First-principles data

[r2SCAN+rVV10] β-Si3N4(0001) surface terminated with 6.0 NH2 and 6.0 NH per nm², band of the scissor of NH2 bonded to Si (6 modes per cell) at the reacting site after the step N-H* + MoCl5 → N-MoCl4* + HCl, cell area 1.5 nm² (remark: not checked against measurements; the product may have lower forms): infrared intensity (per cell, field normal to the surface) = 130 km/mol
[optB88-vdW//rev-vdW-DF2] Ti(NH2)Br(ads) → Ti(NH)Br(ads) + H(ads) on TiN(100) with mixed N/Ti termination (remark: this method puts whole depositions too far uphill): reaction energy (each species adsorbed separately) = 0.58 eV
[r2SCAN+rVV10] hydroxylated monoclinic HfO2(-111), with 2.3 terminal OH and 2.3 bridging OH per nm², band of the O-H stretch of weakly hydrogen-bonded OH bonded to Hf (one mode per cell) at the reacting site before the step (O)2HfCl2* + H2O → (O)2HfCl(OH)* + HCl (earlier: HfCl4 binds at O-H and loses Cl as HCl, then the grafted group loses Cl as HCl to another O-H), 1.3 nm² cell (remark: such values missed their lab check in r2SCAN+rVV10; rough for a hydrogen-bonded group): anharmonic wavenumber (Morse estimate) = 3544 cm-1
[DD-PBE0] nitrogen substituting for oxygen in amorphous indium gallium oxide with In:Ga = 3:1, O site, d(In–O) = 2.14, 2.19, 2.28 Å in the defect-free cell (remark: a learned potential made the glass; not checked against measurements, and a related check on crystals missed; a single hole may be bound too weakly; one site in one model): effective correlation energy U = -0.46 eV